Calculations on Cl diffusion along the coincidence interface of Cu(111) with Al-terminated wurtzite AlN(0001) (matched at 13:9 surface cells, rotated by 13.9°, AlN strained by -2.2% and -2.2%) with DFT (PBEsol) (remark: the same calculation in r2SCAN missed its lab check; an idealized interface; may depend on the cell's width) yield a vacancy-mediated migration barrier of substitutional Cl on Cu sites along [-101], as an Cl–vacancy pair of 1.34 eV and a vacancy-mediated migration barrier of substitutional Cl on Cu sites along [1-21], as an Cl–vacancy pair of 1.34 eV.